Ag, (0001) surface slab, thickness ~7 Å, In replacing the outermost Ag atoms
functional: RPBE
remark: doubtful
density of states N(E) averaged over approximately E_F ± 0.2 eV: 0.314 states/eV per atom

monoclinic ordered Zr0.25Ti0.75N (space group C2/m, monoclinic)
functional: DFT-PBEsol
density of states N(E) averaged over approximately E_F ± 0.2 eV: 0.419 states/eV per atom